Within WC, a La-on-Ba substitution in BaB₆ [Pm3̄m] (site fraction 1/4) is found to have a computed gap between filled and empty levels of 0.000 eV.
A neutral native Al interstitial in Ga₂Al₃BAs₆ [Cm] (72-atom cell, chemical potentials of the pure elements) was studied in r²SCAN, where its formation energy equals 1.74 eV.
Within MACE-MPA-0 (machine-learned potential), HfNbPd [P4/nmm] (remark: without LO-TO splitting) is found to have a highest zone-center phonon of 177 cm⁻¹.
YTlGeBr₆ [P312] was studied in PBEsol, where its elastic constant C13 equals 11.80 GPa, its elastic constant C33 equals 13.82 GPa, its elastic constant C44 equals 7.14 GPa, its Poisson's ratio (Hill average) equals 0.340, its longitudinal speed of sound in a polycrystal equals 2.279 km/s and its transverse speed of sound in a polycrystal equals 1.122 km/s.